{"compound": "RbGaAsH", "space_group": "P63mc", "method": "GGA-PBEsol", "lowest zone-centre optic mode frequency (negative when imaginary) [cm⁻¹]": 47.70}
{"compound": "CuHg2GaTe4", "space_group": "I-4", "method": "MACE-MPA-0 (machine-learned potential)", "lowest zone-centre optic mode frequency (negative when imaginary) [cm⁻¹]": 30.08}
{"compound": "CsAgZnSe2", "space_group": "Cmme", "method": "MACE-MPA-0 (machine-learned potential)", "lowest zone-centre optic mode frequency (negative when imaginary) [cm⁻¹]": 24.28}
{"compound": "Mg6Zn4CdSi", "space_group": "Cmmm", "method": "PET-MAD-S 1.6 (machine-learned potential)", "lowest zone-centre optic mode frequency (negative when imaginary) [cm⁻¹]": 24.11}
{"compound": "TaNi7", "space_group": "C2/m", "method": "EAM (force field)", "lowest zone-centre optic mode frequency (negative when imaginary) [cm⁻¹]": 113.3}
{"compound": "Al2Hf2O7", "space_group": "C2/m", "method": "MACE-MPA-0 (machine-learned potential)", "lowest zone-centre optic mode frequency (negative when imaginary) [cm⁻¹]": -42.83}
{"compound": "ordered Ta0.25Nb0.75As0.5Sb0.5", "space_group": "Cm", "method": "PET-MAD-S 1.6 (machine-learned potential)", "lowest zone-centre optic mode frequency (negative when imaginary) [cm⁻¹]": 95.60}
{"compound": "PbCd2SnS4", "space_group": "Pmmm", "method": "PET-MAD-S 1.6 (machine-learned potential)", "lowest zone-centre optic mode frequency (negative when imaginary) [cm⁻¹]": -57.82}
{"compound": "CoPtNi4Al8", "space_group": "P2/m", "method": "MACE-MPA-0 (machine-learned potential)", "lowest zone-centre optic mode frequency (negative when imaginary) [cm⁻¹]": 101.0}
{"compound": "ScCuS2O8", "space_group": "C2/m", "method": "MACE-MPA-0 (machine-learned potential)", "remark": "doubtful: it relaxed to a cell whose proportions differ from the given one's by over 8%", "lowest zone-centre optic mode frequency (negative when imaginary) [cm⁻¹]": -39.91}
{"compound": "CuCo3Al2", "space_group": "P4/mmm", "method": "MACE-MPA-0 (machine-learned potential)", "lowest zone-centre optic mode frequency (negative when imaginary) [cm⁻¹]": 147.2}
{"compound": "Hg3Zn3SSe5", "space_group": "P3m1", "method": "GGA-PBEsol", "lowest zone-centre optic mode frequency (negative when imaginary) [cm⁻¹]": 17.25}
{"compound": "Cs3Ag2I", "space_group": "P4/mmm", "method": "LDA", "remark": "doubtful: it relaxed to a cell whose proportions differ from the given one's by over 8%", "lowest zone-centre optic mode frequency (negative when imaginary) [cm⁻¹]": 27.41}
{"compound": "La4IrO7", "space_group": "C2/m", "method": "SevenNet-0 (machine-learned potential)", "lowest zone-centre optic mode frequency (negative when imaginary) [cm⁻¹]": 50.33}
{"compound": "Li5AsO5", "space_group": "C2/m", "method": "MACE-MPA-0 (machine-learned potential)", "lowest zone-centre optic mode frequency (negative when imaginary) [cm⁻¹]": -98.63}
{"compound": "TiMnCoPt", "space_group": "Pmmm", "method": "MACE-MPA-0 (machine-learned potential)", "lowest zone-centre optic mode frequency (negative when imaginary) [cm⁻¹]": 135.4}
{"compound": "Nb3TeCl7", "space_group": "P3m1", "method": "SevenNet-l3i5+D3(BJ) (machine-learned potential)", "lowest zone-centre optic mode frequency (negative when imaginary) [cm⁻¹]": 77.95}
{"compound": "Pb2CdS3", "space_group": "I4/mmm", "method": "GGA-PBEsol", "lowest zone-centre optic mode frequency (negative when imaginary) [cm⁻¹]": -42.62}
{"compound": "CoNi5", "space_group": "Amm2", "method": "EAM (force field)", "lowest zone-centre optic mode frequency (negative when imaginary) [cm⁻¹]": 121.0}
{"compound": "Na2H11PO8", "space_group": "Pmn21", "system": "+1.5% uniaxial deformation along [100]", "method": "PET-OMat-S+D3(BJ) (machine-learned potential)", "lowest zone-centre optic mode frequency (negative when imaginary) [cm⁻¹]": 69.74}
{"compound": "ordered InGa0.5Al0.5O3", "space_group": "Cm", "method": "GGA-PBEsol", "lowest zone-centre optic mode frequency (negative when imaginary) [cm⁻¹]": 68.97, "orientationally averaged electronic relative permittivity εr,∞": 4.387, "directionally averaged long-wavelength refractive index": 2.094}
{"compound": "NiIrCu6", "space_group": "P4/mmm", "method": "PET-OMat-S (machine-learned potential)", "lowest zone-centre optic mode frequency (negative when imaginary) [cm⁻¹]": 95.73}
{"compound": "ZrTaMo6", "space_group": "Amm2", "method": "MACE-MPA-0 (machine-learned potential)", "lowest zone-centre optic mode frequency (negative when imaginary) [cm⁻¹]": 130.5}
{"compound": "WPtNi6", "space_group": "P4/mmm", "method": "GGA-PBEsol", "lowest zone-centre optic mode frequency (negative when imaginary) [cm⁻¹]": 105.7}
{"compound": "C34H28N4", "space_group": "C2/m", "system": "at 6 GPa", "method": "rVV10", "lowest zone-centre optic mode frequency (negative when imaginary) [cm⁻¹]": -89.59}
{"compound": "Cd3ZnTe4", "space_group": "C2/m", "method": "PET-OMAD-S (machine-learned potential)", "lowest zone-centre optic mode frequency (negative when imaginary) [cm⁻¹]": 10.33}
{"compound": "MgCd2Se3", "space_group": "P3m1", "method": "GGA-PBEsol", "lowest zone-centre optic mode frequency (negative when imaginary) [cm⁻¹]": 29.68}
{"compound": "ZrTaTi6", "space_group": "Amm2", "method": "GGA-PBEsol", "lowest zone-centre optic mode frequency (negative when imaginary) [cm⁻¹]": 65.45}
{"compound": "CsTlMg2Sb2", "space_group": "P-3m1", "method": "r²SCAN", "lowest zone-centre optic mode frequency (negative when imaginary) [cm⁻¹]": 43.19}
{"compound": "LaScH2ClI3", "space_group": "P3m1", "method": "rVV10", "lowest zone-centre optic mode frequency (negative when imaginary) [cm⁻¹]": 12.25}
{"compound": "ZrPd3Ge2Si2", "space_group": "Pm", "method": "MACE-MPA-0 (machine-learned potential)", "remark": "doubtful: it relaxed to a cell whose proportions differ from the given one's by over 8%", "lowest zone-centre optic mode frequency (negative when imaginary) [cm⁻¹]": 58.76}
{"compound": "SrCa3Ag4", "space_group": "P3m1", "method": "PET-OMat-S (machine-learned potential)", "lowest zone-centre optic mode frequency (negative when imaginary) [cm⁻¹]": 28.59}